## atomic F adsorbed on Ru/Si-terminated CsCl-type RuSi(110) precovered with 15.4 F per nm², slab cell with a surface area of 0.97 nm²
rev-vdW-DF2 results
remark: the surface itself rearranges; the layer rearranges into a lower form than its reference; an adsorbed state may be short-lived; the layer has a lower arrangement that the search missed; the search may have missed a lower arrangement of the layer; may include a further rebuilding of the surface; the layer is metastable
shortest bond from adsorbate F to surface Si: 1.66 Å
shortest bond from adsorbate F to surface Ru: 2.37 Å

## Si-terminated TaSi₂(101̄2) with 15.7 F per nm² preadsorbed plus a further adsorbed F atom, slab cell with a surface area of 1.53 nm²
rev-vdW-DF2 results
remark: the surface itself rearranges; the layer rearranges into a higher form than its reference, and a lower one may exist; the layer has a lower arrangement that the search missed; the search may have missed a lower arrangement of the layer; may include a further rebuilding of the surface
shortest bond from adsorbate F to surface Si: 1.59 Å